Computed values

We ran r2SCANh on Sc2WO6 [P2/c] and found that its ion-clamped dielectric constant is 4.85, its min. optical phonon freq. (Γ point) is 84 cm^-1 and its max. Gamma-point phonon frequency (incl. LO/TO splitting) is 891 cm^-1. When Zn4Ta2O9 [P-3c1] is calculated with r2SCANh, the ion-clamped dielectric constant is 4.25, the min. optical phonon freq. (Γ point) is 57 cm^-1 and the max. Gamma-point phonon frequency (incl. LO/TO splitting) is 831 cm^-1. We ran r2SCANh on NaCaBiTi3O3F12 [Cc] and found that its ion-clamped dielectric constant is 2.74, its min. optical phonon freq. (Γ point) is 35 cm^-1 and its max. Gamma-point phonon frequency (incl. LO/TO splitting) is 958 cm^-1. We ran r²SCAN on Rb3K3BaHfNb6O21 [R3] and found that its ion-clamped dielectric constant is 4.89, its min. optical phonon freq. (Γ point) is 106 cm^-1, its max. Gamma-point phonon frequency (incl. LO/TO splitting) is 844 cm^-1 and its average polar-mode frequency ⟨ω⟩ is 202 cm^-1. When TiTaO3N [P21/c] is calculated with r2SCANh, the ion-clamped dielectric constant is 7.01, the min. optical phonon freq. (Γ point) is 102 cm^-1 and the max. Gamma-point phonon frequency (incl. LO/TO splitting) is 852 cm^-1. When GeNb2O5S [Cc] is calculated with r2SCANh, the ion-clamped dielectric constant is 6.48, the min. optical phonon freq. (Γ point) is 75 cm^-1 and the max. Gamma-point phonon frequency (incl. LO/TO splitting) is 934 cm^-1. We ran HSE on TaO(AsO4) [Pnma] and found that its ion-clamped dielectric constant is 3.27, its min. optical phonon freq. (Γ point) is -45 cm^-1 and its max. Gamma-point phonon frequency (incl. LO/TO splitting) is 1099 cm^-1. We ran r²SCAN on La2BeO4 [Pnma] and found that its ion-clamped dielectric constant is 3.73, its min. optical phonon freq. (Γ point) is 65 cm^-1, its max. Gamma-point phonon frequency (incl. LO/TO splitting) is 1038 cm^-1 and its average polar-mode frequency ⟨ω⟩ is 202 cm^-1.